Simulation summary

Formula  System  Method  Mean partial charge from Bader analysis on the chlorine attached to it before momentum transfer [e]  Mean partial charge from Bader analysis on the molybdenum attached to it before momentum transfer [e]  Mean partial charge from Bader analysis on the sulfur attached to it before momentum transfer [e]
one-layer MoS$_2$ with 2.9 S atoms per nm² replaced by Cl  recoil ejection of MoCl from the surface, kick along the outward normal to the group MoCl as a whole with ligands that it shared with its neighbours, which has 4 Mo-S, 1 Mo-Cl and 2 Cl-Mo bonds to the surface and whose Mo lies 1.90 Å below the highest atom, 1.40 nm² cell at 0 K  r²SCAN  -0.52  1.10  -0.57